With LDA, we obtain for FeS₆F₂ (P-1) (antiferromagnetic order between adjacent (001) planes) (remark: doubtful: it includes the strain energy of another functional's geometry) a total energy with respect to the ferromagnetically initialised solution of -0.33 meV per Fe atom.

Calculations on Pd3ZrSSe4 (P3m1) with r²SCAN (remark: doubtful: it includes the strain energy of another functional's geometry) yield a formation energy of -0.56 eV per atom.

Calculations on Pb₅Se₃Te₂ (C2/m) (P = 1.5 GPa) with mBEEF yield a volume per atom of 30.4 Å^3/atom.

Calculations on Pb2CSn (Ama2) with r²SCAN yield a volumetric mass density of 8.626 g cm⁻³, a mean nearest-neighbor separation of 2.224 Å, a lattice parameter a of 3.684 Å, a b-axis lattice constant of 10.69 Å, a c-axis length of 10.66 Å and an average Pb-site bond length (first coordination sphere) of 2.321 Å.

With rev-vdW-DF2, we obtain for GeGaBiSe (P3m1) a C44 of 16.77 GPa and a Poisson's ratio (Hill) of 0.269.

With r²SCAN, we obtain for Li2CdPbO4 (P2/m) an average electron effective mass of 0.35 m_e.

Calculations on ScCu₃O₆ (Cmmm) (uniaxial strain ε = -0.5% along [010]) with PBEsol yield a volume per atom of 10.1 Å^3/atom.

With HSE06, we obtain for Cs₄ZnCdSb₂H₂ (Pm) (+1% uniaxial deformation along [001], cell otherwise fixed) a calculated bandgap energy of 1.87 eV.

With B3PW91, we obtain for cinnabar cadmium(II) telluride (remark: doubtful) a calculated bandgap energy of 1.25 eV. Experiment gives CdTe (sphalerite, F-43m) a band gap of 1.5 eV (at Γ).

With r²SCAN+rVV10, we obtain for Y2Cu2In (P4/mbm) (+2.4% uniaxial strain along [110]) a density of states N(E) averaged over approximately EF ± 0.2 eV of 0.726 states/eV per atom and a uniaxial tensile stress (negative in compression) of 2.020 GPa.

Calculations on YCr₂AlO₆ (R3) with PBEsol yield a C44 of 106.7 GPa, a largest atomic spin magnetic moment of 2.517 Bohr magnetons, a Poisson's ratio (Hill) of 0.304, an isotropic aggregate VP of 7.949 km s⁻¹, an aggregate shear-wave velocity VS of 4.216 km s⁻¹ and a ΘD (elastic) of 646.0 K.

With LDA, we obtain for UPt₂Si₂ (I4/mmm) a calculated bandgap energy of 0.00 eV. Measurements on UPt2Si2 (CaBe2Ge2 type, P4/nmm) find a band gap of 0 eV (a metal, no gap).